DFT results

Task: estimate the r²SCAN result for Ag3TaO4 (space group C2/c, #15).
Answer: E_form -1.4 eV atom⁻¹

Q: What does r²SCAN give for Ca2AgAl4Si3 (space group P-4m2)?
A: The E_form is -0.2 eV atom⁻¹.

Q: What does r²SCAN+rVV10 give for Cs2CeUSe6 (space group Fm-3m, #225)?
A: The E_form is -1.5 eV atom⁻¹.

Q: What does r²SCAN give for ErTmW2N6 (space group C2/c)?
A: The E_form is -1.2 eV atom⁻¹.

Q: What does r²SCAN give for HfZr2C2 (space group Immm, #71)?
A: The E_form is -0.8 eV atom⁻¹.

Q: What does r²SCAN give for YTiFe11C (space group Imm2, #44)?
A: The E_form is -0.1 eV atom⁻¹.

Task: estimate the r²SCAN result for La4CuZn3 (space group P4/mmm).
Answer: E_form -0.3 eV atom⁻¹

Q: What does r²SCAN+rVV10 give for CeCdBr6 (space group C2/m, #12)?
A: The E_form is -1.4 eV atom⁻¹.

Q: What does r²SCAN give for lithium bismuthate (LiBiO3) (space group Pccn, #56)?
A: The E_form is -1.3 eV atom⁻¹.

Q: What does r²SCAN+U give for K3ZnFe2F9 (space group C2, #5)?
A: The E_form is -2.8 eV atom⁻¹.

Q: What does r²SCAN give for PrMg2Cu9 (space group P63/mmc, #194)?
A: The E_form is -0.1 eV atom⁻¹.

Task: estimate the r²SCAN+rVV10 result for Cs3ScPo3 (space group C2/m, #12).
Answer: E_form -1.2 eV atom⁻¹

Q: What does r²SCAN+rVV10 give for C14H13NO3S (space group P-1, #2)?
A: The E_form is -0.2 eV atom⁻¹.

Task: estimate the r²SCAN result for MnNiCuAl (space group F-43m, #216).
Answer: E_form -0.3 eV atom⁻¹

Task: estimate the r²SCAN result for Nb12InSn3 (space group Pmmm, #47).
Answer: E_form -0.2 eV atom⁻¹

Task: estimate the r²SCAN+U result for Li2CoSn3O8 (space group R-3m, #166).
Answer: E_form -1.9 eV atom⁻¹

Task: estimate the r²SCAN result for Ba2Pt4Zn3Ga (space group P-4m2).
Answer: E_form -0.7 eV atom⁻¹

Task: estimate the r²SCAN result for CaLaNiCu (space group Amm2, #38).
Answer: E_form -0.2 eV atom⁻¹

Task: estimate the r²SCAN+rVV10 result for Rb3TaTe2S2 (space group Fmm2, #42).
Answer: E_form -1.2 eV atom⁻¹

Q: What does r²SCAN give for CrRh3Ga2 (space group P-3m1, #164)?
A: The E_form is -0.6 eV atom⁻¹.

Q: What does r²SCAN give for Mg4PdSb (space group C2/c, #15)?
A: The E_form is -0.4 eV atom⁻¹.

Task: estimate the r²SCAN+U result for La4CuNiO8 (space group C2/m, #12).
Answer: E_form -3.0 eV atom⁻¹

Task: estimate the r²SCAN+rVV10 result for Cu5PuBr12 (space group C2/m, #12).
Answer: E_form -0.7 eV atom⁻¹

Task: estimate the r²SCAN result for Ba4AgN (space group P21/c, #14).
Answer: E_form -0.3 eV atom⁻¹